First-principles data

| compound | space group | case | theory | remark | result | observed |
|---|---|---|---|---|---|---|
| Ca2O7Ta2 | Fd-3m, no. 227 | Fe_Ta, 1 in 8 | r2SCAN+rVV10 | - | total spin magnetic moment of the cell 3 Bohr magnetons; maximum spin magnetic moment on a single atom 2.413 Bohr magnetons | - |
| Ni2Sn3 | - | (0001) film, about 12 Å thick, with Al for the outermost Sn | r²SCAN | - | E_vac − E_F 4.5 eV | - |
| Al5Co4Nb | P4/mmm, no. 123 | - | MACE-MPA-0 (machine-learned potential) | - | formation energy -0.6 eV/atom | - |
| Ag4Ga5Zn2 | C2/m, no. 12 | (001) surface plane, 12.6 Å film | GGA-PBEsol | - | γ_surf 1.0 J/m² | - |
| Br2Cl2Cs2Pb | I4/mmm, no. 139 | (100) surface plane, 5.6 Å film | HISS | - | E_vac − E_CBM 1.7 eV | - |
| CaS2Y | C2/m, no. 12 | - | r²SCAN | - | a-axis length 6.811 angstrom; b-axis lattice constant 3.934 angstrom; lattice parameter c 6.914 angstrom; density ρ 3.666 g/cm³; mean nearest-neighbor separation 2.788 angstrom; mean Ca–neighbor distance (6 nearest neighbors) 2.814 angstrom | - |
| GeNSc2 | P63/mmc, no. 194 | (10-10) surface plane, 13.9 Å film | r²SCAN | - | computed energy gap 0.0 eV | - |
| HfIn2Se3 | P21/m, no. 11 | - | HSE | - | computed E_g^dir 0.678 eV | - |
| As2CuLuZn | P3m1, no. 156 | - | r²SCAN | - | formation energy -0.8 eV/atom | - |
| chlorargyrite (AgCl) | - | (001) surface plane, 8.2 Å film | LDA | - | IP 5.8 eV | AgCl (Fm-3m): ionisation energy = 7.55 eV (UPS) |
| Al4Ir3 | R-3m, no. 166 | - | HSE | doubtful: it includes the strain energy of another functional's geometry | formation energy -1.0 eV/atom | - |
| Y3Rh2NiIn3 | P-62m | (10-10) surface, 6.4 Å film | r²SCAN | - | computed energy gap 0.0 eV | - |
| Ca4Al2N | - | (110) film, about 8 Å thick (on the ordered crystal's own axes), with Sr for the outermost Ca | r²SCAN | - | average DOS within approximately ±0.2 eV of the Fermi level 0.418 states/eV per atom | - |
| Ta5Ti | P21/m, no. 11 | (001) surface plane, 16.0 Å film | GGA-PBEsol | - | average DOS within approximately ±0.2 eV of the Fermi level 1.523 states/eV per atom | - |
| Ag3S8Ti3 | R-3m, no. 166 | - | PBEsol+DMFT | - | long-time d-shell moment in the paramagnet (maximum over sites) 0.073 Bohr magnetons; maximum short-time (τ = 0) d-shell moment 1.450 Bohr magnetons | - |
| ScRu2Ga2 | P4/mbm | Ge substituting for Ga, 1 in 12 | HSE | - | energy of substitution 0.1 eV | - |
| SrGa2Al6 | P4/mmm | - | HSE | - | average DOS within approximately ±0.4 eV of the Fermi level 0.352 states/eV per atom | - |
| LiNbO2 | P63/mmc | - | vdW-DF-cx+U | - | computed widest band gap in the vicinity of the Fermi level 1.661 eV; computed E_LUMO − E_HOMO 1.661 eV | - |
| O6Pb2RuSr | P21/c, no. 14 | (001) surface plane, 16.6 Å film | r²SCAN | - | net spin moment 0.2 μB per atom | - |
| CuHfSc | I4mm, no. 107 | (110) surface plane, 4.4 Å film | r2SCAN+SOC | doubtful: it includes the strain energy of another functional's geometry | γ_surf 1.5 J/m² | - |
| AlAu2Ti | - | (110) slab, about 9 Å thick, with Tl for the outermost Al | TASK | - | average DOS within approximately ±0.2 eV of the Fermi level 0.601 states/eV per atom | - |
| Zr6RuBi2 | P31m | neutral Zr-on-Bi antisite, 27-atom cell, from the pure elements | SevenNet-l3i5 (machine-learned potential) | - | defect formation enthalpy ΔH_f 1.6 eV | - |
| CoSn4 | I41/acd | - | MACE-MPA-0 (machine-learned potential) | - | volume 23 Å³/atom | - |
| Ti6MoCu | I4/mmm | (100) surface, 4.3 Å film | HSE | - | E_vac − E_F 4.1 eV | - |
| CrMoTa4 | P4/mmm, no. 123 | (110) surface plane, 6.7 Å film | HSE | - | computed energy gap 0.0 eV | - |
| CInZr3 | C2/m, no. 12 | V_Zr^{×} (14-fold site), 30-atom cell | HSE | - | average DOS within approximately ±0.4 eV of the Fermi level 0.432 states/eV per atom | - |
| Tl2SeCl2Br4 | I4/m | (101) surface, 17.4 Å film | GGA-PBEsol | - | γ_surf 0.0 J/m² | - |
| CaF4Pd | I4/mcm, no. 140 | Bi_Ca, 1 in 4 | WC | - | total spin magnetic moment of the cell 0.968 Bohr magnetons; maximum spin magnetic moment on a single atom 0.243 Bohr magnetons | - |
| In3TiZr4 | I4/mmm, no. 139 | - | r2SCAN+SOC | - | average DOS within approximately ±0.2 eV of the Fermi level 0.933 states/eV per atom | - |
| ScSi4TiZr4 | P4/m, no. 83 | - | vdW-DF2 | - | average DOS within approximately ±0.4 eV of the Fermi level 0.846 states/eV per atom | - |
| Au4Pt4Ti | Cm, no. 8 | - | EAM (force field) | - | modulus of rigidity (Hill average) 29.77 GPa; isotropic Young's modulus in the Voigt–Reuss–Hill (VRH) scheme 84.86 GPa; highest zone-center phonon frequency of the computed cell 218.3 cm⁻¹; excess enthalpy over a mechanical mixture of I4/mmm TiPt8 and I4/mmm TiAu8 171.0 meV per atom; Voigt-Reuss-Hill Poisson ratio ν_VRH 0.425; v_L (polycrystal) 3.522 km s⁻¹ | - |
| Ga3OZr5 | P63/mcm, no. 193 | Pb_Zr (17-fold site), 1 in 20 | r2SCAN+SOC | - | average DOS within approximately ±0.4 eV of the Fermi level 0.561 states/eV per atom | - |